Formula & Space group & Case & Functional & Remark & Result \\
\hline
aqueous cleavage of the Si-O bond of SiF2-O in the ring SiF2O(SiH2O) (a cluster model of strained SiO2) by water & - & neat H₂O, associative path, 3 added explicit H₂O & ωB97M-V/SMD//B3LYP-D4 & this method missed its lab check; the change with temperature is unreliable; rough, as its top isn't a saddle & Δ‡G at 80 °C (greatest increase from the reactants or any preceding local minimum) 32.9 kJ/mol; per-bond log10 TST rate (rate in s⁻¹) in water alone at T = 80 °C 8.0; Δ‡G at 160 °C (greatest increase from the reactants or any preceding local minimum) 43.4 kJ/mol; per-bond log10 TST rate (rate in s⁻¹) in water alone at T = 160 °C 7.7 \\
HCl-dosed SiO$_2$ (0001) surface (α-quartz, initially 9.7 geminal Si-OH per nm²) after adsorption of 5.6 HCl per nm² & - & 1.44 nm² surface cell & r2SCAN+rVV10 & from a provisional projection & average H–O ICOHP of added H bonded to 1 O -7.79 eV; ICOBI-derived mean bond order of H–O bonds formed by added H having 1 O in the first coordination shell 0.63 \\
bare non-crystalline InGaZnO$_4$ & - & C atom (bonded to 2 H, C and In, and to Zn of the surface) of intact adsorbed InEt3, 0.86 nm⁻² coverage & r2SCAN ΔSCF on r2SCAN+rVV10 geometries & not checked against measurements; one small patch, and a learned potential made the glass; at best metastable, as a reacted form is lower & core-level C 1s binding-energy shift (relative to C bonded to 2 H, C and In in gaseous InEt3) 0.36 eV; initial-state part of the C 1s shift (relative to C bonded to 2 H, C and In in gaseous InEt3) 1.60 eV; final-state (screening) part of the C 1s shift (relative to C bonded to 2 H, C and In in gaseous InEt3) -1.24 eV \\
BF$_3$ adsorbed on Ru(0001) precovered with 1 ML H in fcc hollows & - & not dissociated, surface concentration 0.99E14 cm-2 & r2SCAN+rVV10 & - & nearest nonbonded approach of adsorbate F to surface Ru 3.60 angstrom; largest adsorption-induced change in B-F bond length 0.002 angstrom \\
Si dangling bond (backed by three O) with added Cl near the interface of SiO2 on Si(001) & - & 3.1 angstroms inside the SiO$_2$ (amorphous) from interface 1 & HSE06 & one site in one model; shallow levels aren't counted; a lower structure may be missing & single stable charge state over the full range of E$_F$ in the Si gap 0.00 e \\
the reaction Co(EtCp)2(g) + Si2H6(g) → CoSi2(s) + 2 cyclo[C(CHCH3)CHCHCHCH](g) + 4 H2(g) & - & - & RPBE//rev-vdW-DF2 & this method missed its lab check, putting depositions too far uphill & electronic reaction energy ΔE$_r$ 0.13 eV; reaction Gibbs energy at 200 °C with all gaseous species at partial pressures of 1 bar -2.61 eV; reaction Gibbs energy at 300 °C with all gaseous species at partial pressures of 1 bar -3.10 eV; reaction Gibbs energy at 400 °C with all gaseous species at partial pressures of 1 bar -3.59 eV \\
A-La$_2$O$_3$ & - & Sb$_\text{La}$ defect, lowest-energy structure taken separately for each charge & r2SCAN & not checked against measurements & relaxation volume (charge state +2, electron reservoir at the VBM) 1.4 Å³; charge-state +2 relaxation volume, Fermi level pinned to the conduction band edge 1.9 Å³; sensitivity of the defect formation energy to biaxial tensile strain in the (001) plane, charge state +2, electron chemical potential at the VBM 199 meV/%; dE_f/dε for uniaxial stress ∥ [100] (ε > 0 in tension, q = +2, E$_F$ = E$_{VBM}$, min. over orientations) 38 meV/%; max. dE_f/dε over orientations (uniaxial stress ∥ [100], tensile ε > 0, q = +2, E$_F$ = E$_{VBM}$) 38 meV/% \\
the intermediate in the aqueous oxidation of the Si-Ge bond of Si(OSiH3)(GeH3)2-GeH3 (a cluster model of SiGe under its native oxide) by H2O2 & - & 3 further explicit waters, etchant at 1 mol/L, multistep oxidation; at this point: adduct & ωB97M-V/SMD//B3LYP-D4 & - & Wiberg index of the scissile Si–Ge bond to the leaving group 0.92; IAO-derived charge of the silicon center 0.68 e; intrinsic atomic orbital (IAO) charge of the departing germanium 0.19 e \\
Mg-doped wurtzite BeO with Mg on 4.17% of cation sites & - & fully relaxed, single Be$_{46}$Mg$_2$O$_{48}$ SQS & PBEsol & not checked against measurements & longitudinal bulk acoustic wave velocity along the c axis, open circuit 12.06 km s⁻¹ \\
TiSi & Pnma & isolated [100] nanowire with a diameter of 0.42 nm, made, 6 atoms per unit cell, composition Ti$_3$Si$_3$ & PBEsol on rescaled r2SCAN geometries & partly reconstructed from the ideal cut & smearing-broadened DOS(E$_F$) for an in-gap Fermi level 0.0629 states/(eV atom) \\
wurtzite GaN & P6$_3$mc & vacancy on the Ga sublattice, defect charge -3, conc. 1E20 cm-3, w/o free-carrier scattering, directional avg. & PBEsol (partly with r2SCAN force constants) + T-matrix and Boltzmann transport & the same calculation in r2SCAN missed its lab check on dopants that give free carriers; the defect's scattering is probably a little low; a lower structure may have been missed; this charge state may not be the stable one & κ$_L$ at 200 K 118 W/m·K; κ$_L$ at 400 K 67.6 W/m·K; κ$_L$ at 600 K 49.8 W/m·K \\
bare Mo(110) & - & reaction AcOH → C2H3O2* + H* (by C-H scission; AcOH = acetic acid), 1.12 nm² cell & r2SCAN+rVV10 & not checked against measurements & annealed-surface reaction energy, separated reactants to adsorbed products -2.20 eV \\